Calculated properties

Q: What does r²SCAN-D4//ωB97X-D3(BJ) give for Li(OAc) → Li + OAc (gas phase) (remark: not checked against measurements)?
A: The bond dissociation energy D_0 is 4.78 eV.

Q: What does harmonic transition-state theory on optB88-vdW//rev-vdW-DF2 give for MoO(HCl)(NH)Cl* dissociation to MoO(NH)Cl* + HCl* on β-Mo2N(001) (Mo/N termination) (remark: the same calculation in rev-vdW-DF2 missed its lab check on barriers)?
A: The log10 of the forward rate constant in s⁻¹ at 200 °C is 11.5, the log10 of the forward rate constant in s⁻¹ at 300 °C is 11.8, the log10 of the forward rate constant in s⁻¹ at 400 °C is 12.0 and the log₁₀(k_−1/s⁻¹), reverse step, per site with θ = 1 for each reacting adsorbate, T = 300 °C is 10.5.

Task: estimate the B3LYP-D4/C-PCM with no outer waters result for the [Mg(NH3)(OH)(H2O)4]⁺ cation in water (octahedral, singlet).
Answer: max. harmonic vib. freq. 3843 cm⁻¹

Q: What does r²SCAN + Kubo-Greenwood on PBEsol geometries give for atomic site-swapping disorder in trigonal Al3Ni2 (P-3m1, No. 164) (long-range order parameter 0.90, where 1 is ordered and 0 random, atoms at rest, averaged over directions) (remark: not checked against measurements)?
A: The residual resistivity ρ_0 is 43.1 μΩ-cm.

Q: What does r²SCAN-D4/SMD//B3LYP-D4 give for the aqueous cleavage of the Si-O bond of Si-OH at a corner of the cage Si4O6, whose other corners bear H (a cluster model of SiO2) by HF with H3O⁺ (3 further explicit waters, etchant at 1 mol/L, its parts already together, associative path) (remark: this method missed its lab check; in ωB97M-V/SMD it lies below a neighboring minimum, so is no barrier from that side)?
A: The Gibbs energy ΔG of transition state 2 (transfer of hydrogen) relative to the infinitely separated reactants at 25 °C is 30.7 kJ mol⁻¹.

Task: estimate the RPBE result for WSi2 (C11b), (114)[1-10] symmetric tilt GB, S on Si site (one solute atom per 0.82 nm²) (remark: not checked against measurements).
Answer: solute-induced change in the work of separation per solute atom in the Rice-Wang model, lowest-energy site on either fracture surface (negative = embrittling) -1.71 eV

Task: estimate the harmonic transition-state theory on r²SCAN+rVV10//rev-vdW-DF2 result for scission of surface-bound SiF2CH3 into surface-bound CH3 and SiF2 on Mo(110) (remark: the same calculation in rev-vdW-DF2 missed its lab check on barriers).
Answer: log10 of the forward rate constant in s⁻¹ at 200 °C 6.7, log10 of the forward rate constant in s⁻¹ at 300 °C 7.6, log10 of the forward rate constant in s⁻¹ at 400 °C 8.3 and log₁₀(k_−1/s⁻¹), reverse step, per site with θ = 1 for each reacting adsorbate, T = 300 °C 6.0

Q: What does PBEsol ΔSCF on r²SCAN+rVV10 geometries give for a C atom (in C3H7Cl2Si; bonded to 2 H and 2 C) of reacted Si(nPr)Cl3 (split into C3H7Cl2Si (on Cu) and Cl (on Cu)) on bare Cu(111) (coverage 1.14 per nm²) (remark: its lab check passed, but had no case like this; other products may be lower)?
A: The C 1s binding energy (referenced to the Fermi level, calibrated to one measured line) is 284.31 eV.